Calculated properties

According to r2SCAN, ordered Sn$_{0.125}$Si$_{0.375}$Ge$_{0.5}$ (space group P$\bar{4}$3m) has a mixing energy relative to SiGe and SnGe in the F$\bar{4}$3m structure of 41.68 meV per atom.
According to r2SCAN+SOC, Sn3SiGe4 (space group P-43m) (remark: doubtful: it includes the strain energy of another functional's geometry) has a mixing energy relative to SiGe and SnGe in the F$\bar{4}$3m structure of 32.88 meV per atom.